First-principles data

1. Se2 Te1 Y2 (space group Immm), Yᵢ center: r²SCAN+rVV10 with HSE06 band edges (remark: further charges may be stable) PL band width W(300 K) for hole capture by the +2 state 0.27 eV
2. Bi1 In1 S3 (space group P2₁/m), S_In center: r²SCAN+rVV10 with HSE06 band edges PL band width W(300 K) for hole capture by the -1 state 0.39 eV
3. InGaS3 (space group Cmc21), Ga on In's site: r²SCAN+rVV10 with HSE06 band edges 300 K emission peak width (FWHM) for capture of a CBM electron by the +1 charge state 0.42 eV
4. kyanite-type Al₂GeO₅, Al_Ge center, crystallographic site 2i, (x, y, z) = (0.31, 0.29, 0.67): r²SCAN with HSE06 band edges (remark: further charges may be stable) 300 K emission peak width (FWHM) for capture of a CBM electron by the 0 charge state 0.81 eV
5. LiGaW2O8 (space group P2/c), Tb on Li's site: r²SCAN with HSE06 band edges PL band width W(300 K) for hole capture by the +1 state 0.65 eV
6. CdZnTe2 (space group P-4m2), Te on Cd's site: r²SCAN+rVV10 with HSE06 band edges PL band width W(300 K) for hole capture by the -1 state 0.45 eV
7. pyroxene CaZnGe₂O₆, Li_Zn center: r²SCAN with HSE06 band edges (remark: further charges may be stable) 300 K emission peak width (FWHM) for capture of a CBM electron by the 0 charge state 0.74 eV
8. Bi1 I3 (space group P3̄1m), Mg_Bi center: r²SCAN+rVV10 with HSE06 band edges (remark: further charges may be stable) 300 K emission peak width (FWHM) for capture of a CBM electron by the 0 charge state 0.50 eV
9. N8 O6 P6 Sr3 (space group P3̄), S_N center, Wyckoff position 6g (0.03, 0.33, 0.39): r²SCAN with HSE06 band edges (remark: further charges may be stable) PL band width W(300 K) for hole capture by the -1 state 0.78 eV
10. BaSi4O9 (space group P-6c2), Fe on Si's site, site 2c at 1/3 2/3 0: r²SCAN with HSE06 band edges 300 K emission peak width (FWHM) for capture of a CBM electron by the +1 charge state 0.68 eV
11. clinobarylite (BaBe₂Si₂O₇), Be_Si center: r²SCAN with HSE06 band edges (remark: further charges may be stable) 300 K emission peak width (FWHM) for capture of a CBM electron by the -1 charge state 0.88 eV
12. Ga1 In1 O4 Zn1 (space group R3m), Mn_Ga center: HSE06 (remark: further charges may be stable) 300 K emission peak width (FWHM) for capture of a CBM electron by the +1 charge state 0.74 eV
13. Cu2 Mg1 S2 Se2 Si1 (space group Fmm2), V_Se center: r²SCAN with HSE06 band edges 300 K emission peak width (FWHM) for capture of a CBM electron by the +2 charge state 0.32 eV
14. stibnite Sb2S3 (space group Pnma), F on S's site, site 4c at 0.38 0.25 0.56: r²SCAN+rVV10 with HSE06 band edges (remark: further charges may be stable) PL band width W(300 K) for hole capture by the -1 state 0.47 eV
15. Ge1 Li4 O4 (space group Cmcm), C_O center, Wyckoff position 8g (0.2, 0.54, 0.25): r²SCAN with HSE06 band edges (remark: further charges may be stable) 300 K emission peak width (FWHM) for capture of a CBM electron by the +2 charge state 0.85 eV
16. Ba2ScO3F (space group I4mm), O vacancy, site 4b at 0 0.5 0.14: r²SCAN with HSE06 band edges (remark: further charges may be stable) PL band width W(300 K) for hole capture by the +1 state 0.63 eV
17. CaH2P2O7 (space group C2/c), H vacancy: r²SCAN with HSE06 band edges (remark: further charges may be stable) 300 K emission peak width (FWHM) for capture of a CBM electron by the 0 charge state 0.92 eV
18. La3AgO6 (space group P2/m), Eu on La's site, site 2n at 0.39 0.5 0.23: r²SCAN with HSE06 band edges (remark: further charges may be stable) 300 K emission peak width (FWHM) for capture of a CBM electron by the +1 charge state 0.34 eV
19. CsSnSe3 (space group P-1), N on Se's site, site 2i at 0.19 0.62 0.61: r²SCAN+rVV10 with HSE06 band edges PL band width W(300 K) for hole capture by the -1 state 0.40 eV
20. MgB9N (space group R-3m), B vacancy, site 18h at 0.11 0.89 0.54: r²SCAN with HSE06 band edges PL band width W(300 K) for hole capture by the -2 state 0.47 eV
21. Cl2 H6 Mg1 N2 (space group C2/m), Pr_Mg center: r²SCAN+rVV10 with HSE06 band edges (remark: The perfect crystal gains by a distortion that a defect or a carrier set off in another calculation, so it is probably unstable at 0 K, and these numbers are for the undistorted form) PL band width W(300 K) for hole capture by the 0 state 0.57 eV
22. K1 La1 S2 (space group R3̄m), V_La center: r²SCAN+rVV10 with HSE06 band edges (remark: further charges may be stable) 300 K emission peak width (FWHM) for capture of a CBM electron by the -2 charge state 0.44 eV
23. chalcopyrite ZnGeP₂ (space group I4̄2d), Geᵢ center: r²SCAN with HSE06 band edges PL band width W(300 K) for hole capture by the +1 state 0.23 eV
24. wolframite-type InVO₄ (space group P2/c), Oᵢ center: r²SCAN with HSE06 band edges 300 K emission peak width (FWHM) for capture of a CBM electron by the +1 charge state 0.61 eV